Calculated properties

[HSE06-D3(BJ)//r2SCAN+rVV10 with a ωB97M-V cluster correction] α-cristobalite SiO₂(101) with 4.9 Q3 silanols (single Si-OH) per nm², reaction O-WCl4* + BEt3 → O-WEtCl3* + BEt2Cl (ligand swap with a co-reactant; following O-H* + WCl5 → O-WCl4* + HCl; the grafted W is bonded to one O and one OH of the surface), surface cell area 1.63 nm² (remark: not checked against measurements; the reference surface relaxed to a lower form): activation energy from the adsorbed state = 1.12 eV, apparent barrier referenced to separated reactants = 0.46 eV, activation energy of the reverse reaction starting from the adsorbed products = 0.74 eV, overall activation energy, largest rise from any state to a later one, with desorption included = 1.12 eV